DFT results

Ag<sub>2</sub>SrGeSe<sub>2</sub>S<sub>2</sub> [#5] was studied in r²SCAN, where its mean electronic permittivity equals 6.59.
Al<sub>2</sub>SbAs [#122] was studied in r2SCAN+rVV10, where its rms displacement along one axis at 0 K (Al) equals 0.053 Å, its rms displacement along one axis at 0 K (Sb) equals 0.038 Å and its rms displacement along one axis at 0 K (As) equals 0.042 Å.
Within r2SCAN + SOC, conduction-band electrons in MgAg<sub>6</sub>F<sub>8</sub> [#148] (remark: The undoped crystal's own electrons and holes change the coefficient by 10 μV/K or more up to 10¹⁸ per cm³ at 900 K, and the second set's often at heavier doping and lower temperature too. Those values hang on the gap, and on giving electrons and holes the same relaxation time. r2SCAN usually makes a gap too narrow. HSE06 gives these bands a gap of 2.28 eV) is found to have a Seebeck coefficient at 600 K (doping 1e+18 per cm³) of -498 μV/K, a Seebeck coefficient at 600 K (doping 1e+19 per cm³) of -303 μV/K and a Seebeck coefficient at 600 K (doping 1e+20 per cm³) of -128 μV/K.
P-type carriers in orthorhombic lanthanum rhodate was studied in HSE06 + SOC, where its highest power factor over relaxation time (300 K) equals 6.7 ×10¹⁰ W/(m K² s), its highest power factor over relaxation time (600 K) equals 20 ×10¹⁰ W/(m K² s) and its highest power factor over relaxation time (900 K) equals 30 ×10¹⁰ W/(m K² s).
Within HSE06 + SOC, zinc gallium telluride [#111] is found to have a undoped Seebeck coefficient with scattering by density of states (600 K) of -731 μV/K and a undoped Seebeck coefficient with scattering by density of states (900 K) of -498 μV/K.
Within r2SCAN+rVV10, PrKSiS<sub>4</sub> [#4] (600 K) is found to have a lattice thermal conductivity (a) of 0.61 W/(m K), a lattice thermal conductivity (b) of 0.67 W/(m K) and a lattice thermal conductivity (c) of 0.43 W/(m K).
CaSnB2S6 [R-3] (at 600 K) was studied in r²SCAN, where its frequency below which heat is carried in 100 nm grains (50%) equals 51 cm-1 and its frequency below which heat is carried in 100 nm grains (90%) equals 176 cm-1.
Within r2SCAN+rVV10, Y<sub>2</sub>BaO<sub>2</sub> [#139] (remark: has imaginary modes; may be too low, without LO-TO splitting) is found to have a highest phonon frequency of 581 cm-1.
Within r²SCAN, CdZn4Se5 [I-4m2] is found to have a mean phonon frequency (Cd) of 103 cm-1, a mean phonon frequency (Zn) of 144 cm-1 and a mean phonon frequency (Se) of 157 cm-1.
CuLaSi [#194] was studied in r²SCAN, where its resistivity rise at 300 K equals 0.36 % per K, its resistivity at 77 K equals 7.8 μΩ cm, its resistivity of 8nm wire along best of three axes at 300 K equals 68 μΩ cm, its current weighted mean free path at 300 K equals 9.1 nm, its Drude lifetime at 300 K equals 18 fs and its electronic thermal conductivity by Wiedemann Franz at 300 K equals 15 W/(m K).
Within r²SCAN, Be<sub>2</sub>CaP<sub>2</sub> [#164] (300 K) is found to have a frequency below which heat is carried in 100 nm grains (50%) of 171 cm-1 and a frequency below which heat is carried in 100 nm grains (90%) of 276 cm-1.
P-type carriers in BaZnC<sub>2</sub>O<sub>6</sub> [#148] was studied in HSE06 + SOC (remark: The holes are so heavy that they may hop rather than move in bands, which the calculation assumes), where its Seebeck coefficient at 600 K (doping 1e+18 per cm³) equals 887 μV/K, its Seebeck coefficient at 600 K (doping 1e+19 per cm³) equals 689 μV/K, its Seebeck coefficient at 600 K (doping 1e+20 per cm³) equals 490 μV/K and its Seebeck coefficient at 600 K (doping 1e+21 per cm³) equals 291 μV/K.
Co<sub>2</sub>BiF<sub>9</sub> [#5] was studied in r2SCAN+U (remark: has imaginary modes), where its most imaginary phonon frequency equals -14 cm-1, its highest phonon frequency equals 627 cm-1 and its highest longitudinal phonon frequency at gamma equals 626 cm-1.
silicon dioxide [#20] was studied in r²SCAN, where its elastic constant (C44) equals 34.2 GPa, its elastic constant (C55) equals 26.5 GPa and its elastic constant (C66) equals 15.4 GPa.
RuMg<sub>2</sub>Na<sub>2</sub>H<sub>8</sub> [#55] was studied in r²SCAN, where its nearest neighbours (Ru–H) equals 1.69 Å, its nearest neighbours (Mg–H) equals 1.91 Å and its nearest neighbours (Na–H) equals 2.28 Å.
Within r²SCAN, Ni<sub>4</sub>Zr<sub>3</sub>Sb<sub>2</sub>As<sub>2</sub> [#121] is found to have a strongest infrared line of 243 cm-1, a strongest infrared line's intensity of 592 km/mol, a total infrared intensity of 2332 km/mol and a highest polar longitudinal frequency of 268 cm-1.
Within r²SCAN, calcio-olivine (C2S) is found to have a rms displacement at 298 K (O, a) of 0.088 Å, a rms displacement at 298 K (O, b) of 0.083 Å and a rms displacement at 298 K (O, c) of 0.079 Å.
Within r2SCAN+rVV10, Zn(H2PO2)2 [Pmma] is found to have a vibrational free energy (50 K) of 145 meV/atom, a vibrational free energy (100 K) of 143 meV/atom, a vibrational free energy (200 K) of 135 meV/atom, a vibrational free energy (298 K) of 121 meV/atom, a vibrational free energy (600 K) of 54 meV/atom and a vibrational free energy (1000 K) of -79 meV/atom.
Within r2SCAN + SOC, conduction-band electrons in Sb<sub>2</sub>SeS<sub>2</sub> [#166] (remark: The undoped crystal's own electrons and holes change the coefficient by 10 μV/K or more up to 10¹⁸ per cm³ at 600 K and up to 10¹⁹ at 900 K, and the second set's often at heavier doping and lower temperature too. Those values hang on the gap, and on giving electrons and holes the same relaxation time. r2SCAN usually makes a gap too narrow. HSE06 gives these bands a gap of 0.76 eV) is found to have a Seebeck coefficient at 900 K (doping 1e+18 per cm³) of -107 μV/K, a Seebeck coefficient at 900 K (doping 1e+19 per cm³) of -267 μV/K, a Seebeck coefficient at 900 K (doping 1e+20 per cm³) of -158 μV/K and a Seebeck coefficient at 900 K (doping 1e+21 per cm³) of -115 μV/K.
Within r2SCAN+U and HSE06, rhodonite (Mn<sub>4</sub>CaSi<sub>5</sub>O<sub>15</sub>) is found to have a strongest infrared line of 938 cm-1, a strongest infrared line's intensity of 2077 km/mol, a total infrared intensity of 17437 km/mol and a highest polar longitudinal frequency of 1128 cm-1.
Electrons in Rb2Zn3S4 [Ibam] was studied in r2SCAN + SOC, where its highest power factor over relaxation time (300 K) equals 2.1 ×10¹⁰ W/(m K² s), its highest power factor over relaxation time (600 K) equals 5.8 ×10¹⁰ W/(m K² s) and its highest power factor over relaxation time (900 K) equals 11 ×10¹⁰ W/(m K² s).
SnCa<sub>2</sub>Ge<sub>2</sub> [#127] was studied in r²SCAN, where its superconducting temperature at other mu star (0.10) equals 2.3 K and its superconducting temperature at other mu star (0.16) equals 0.87 K.
Within r2SCAN+U, RuNiCaO<sub>6</sub> [#5] (600 K) is found to have a frequency below which heat is carried in 100 nm grains (50%) of 78 cm-1 and a frequency below which heat is carried in 100 nm grains (90%) of 196 cm-1.
P-type carriers in SnB<sub>2</sub>S<sub>4</sub> [#66] was studied in HSE06 + SOC, where its Seebeck coefficient at 600 K (doping 1e+18 per cm³) equals 640 μV/K, its Seebeck coefficient at 600 K (doping 1e+19 per cm³) equals 442 μV/K, its Seebeck coefficient at 600 K (doping 1e+20 per cm³) equals 246 μV/K and its Seebeck coefficient at 600 K (doping 1e+21 per cm³) equals 77 μV/K.
Within r²SCAN, NpNa<sub>4</sub>O<sub>5</sub> [#87] is found to have a mean phonon frequency (Na) of 213 cm-1, a mean phonon frequency (Np) of 161 cm-1 and a mean phonon frequency (O) of 382 cm-1.
Within r2SCAN + SOC, Al<sub>2</sub>GaSb<sub>3</sub> [#9] (remark: The undoped crystal's own electrons and holes change the coefficient by 10 μV/K or more up to 10¹⁸ per cm³ at 900 K, and the second set's often at heavier doping and lower temperature too. Those values hang on the gap, and on giving electrons and holes the same relaxation time. r2SCAN usually makes a gap too narrow. HSE06 gives these bands a gap of 1.35 eV) is found to have a undoped Seebeck coefficient with scattering by density of states (600 K) of 561 μV/K and a undoped Seebeck coefficient with scattering by density of states (900 K) of 374 μV/K.
γ-manganese(II) selenide (300 K) was studied in r²SCAN, where its frequency below which heat is carried in 100 nm grains (50%) equals 52 cm-1 and its frequency below which heat is carried in 100 nm grains (90%) equals 114 cm-1.
half-Heusler titanium cobalt antimonide [#216] was studied in r²SCAN, where its largest longitudinal e equals 1.57 C/m², its largest longitudinal d equals 10.4 pC/N, its largest shear d equals 18.0 pC/N, its size of hydrostatic d equals 0.0 pC/N, its largest longitudinal g equals 36.5 mV m/N and its largest thickness coupling k2 equals 3.6 %.
Within r2SCAN+rVV10, stannous oxide [#64] is found to have a spontaneous polarisation of 0.0 μC/cm².
AgVO<sub>5</sub>As [#15] was studied in r2SCAN+U and HSE06 (remark: has imaginary modes), where its electronic permittivity equals 4.97, its refractive index equals 2.23, its birefringence equals 0.476, its reflectance below the gap equals 0.145, its electronic polarisability equals 13.0 Å³ per formula unit and its highest polar longitudinal frequency equals 916 cm-1.
Ir<sub>3</sub>Ge<sub>7</sub> [#229] was studied in r2SCAN + SOC (remark: The undoped crystal's own electrons and holes change the coefficient by 10 μV/K or more up to 10²¹ per cm³ at 300 K, up to 10²¹ at 600 K and up to 10²¹ at 900 K, and the second set's often at heavier doping and lower temperature too. Those values hang on the overlap, and on giving electrons and holes the same relaxation time. HSE06 gives these bands no gap), where its undoped conductivity over relaxation time (300 K) equals 46 ×10¹⁸ per Ω m s, its undoped conductivity over relaxation time (600 K) equals 46 ×10¹⁸ per Ω m s and its undoped conductivity over relaxation time (900 K) equals 49 ×10¹⁸ per Ω m s.
TmKS<sub>2</sub> [#166] was studied in r²SCAN, where its strongest infrared line equals 183 cm-1, its strongest infrared line's intensity equals 1056 km/mol, its total infrared intensity equals 1346 km/mol and its highest polar longitudinal frequency equals 303 cm-1.